Ga₂AlScO₆ (space group R3); MACE-MPA-0 (machine-learned potential); enthalpy of formation -2.67 eV per atom
Ga₃InAsPSb₂(010) surface (space group Cm), slab thickness = 4.2 Å; DFT-LDA; valence band maximum below the vacuum level 5.13 eV
Cd₂SSe (space group R3m); PET-OMat-S (machine-learned potential); mean atomic volume 28.0 Å³/atom
BN (space group P6̄m2), sheet, 2 ML; HSE06@PBE (remark: doubtful); electron affinity χ 0.96 eV; vs lab value: BN (cubic, F-43m): electron affinity = -0.3 eV
zinc-blende InAs (space group F4̄3m); revPBE (remark: doubtful); maximum zone-centre phonon frequency ω_max of the modelled cell 192.3 cm⁻¹
In₂SbI (space group P6₃mc), sheet, 3 ML; r2SCAN meta-GGA (remark: doubtful); electron affinity χ 3.77 eV
L10 CuAu(110) surface, slab thickness = 4.0 Å; DFT (PBE); electron work function 5.00 eV
rock-salt CaSe (space group Fm3̄m); SevenNet-l3i5+D3(BJ) (machine-learned potential); mean atomic volume 25.4 Å³/atom
NiSi, (001) film, thickness ≈ 9 Å, Fe substituted for the outermost Ni; r2SCAN meta-GGA; calculated electronic band gap 0.00 eV
Zn₅S₃SeTe(010) surface (space group Imm2), slab thickness = 3.9 Å; r2SCAN meta-GGA; valence band maximum below the vacuum level 5.33 eV
VTiSi₂(100) surface (space group Immm), slab thickness = 6.8 Å; RPBE; electron work function 3.88 eV
ScGaAl2N4 (space group Pm), under +3% of biaxial strain in the (010) plane ({11-20} on the underlying hexagonal axes); DFT (PBE); calculated width of the largest electronic gap close to EF 2.845 eV; calculated energy separation between the highest filled and lowest empty states 2.845 eV